DFT results

Calculations on Sn at the (10-11)[1-210] symmetric tilt grain boundary in hcp Ru (1.52 solute atoms per nm²) with r2SCAN meta-GGA (remark: this method missed its lab check) yield a lowest segregation energy E_seg,min with respect to the most stable solute site in bulk Ru (negative if bound) of -0.23 eV.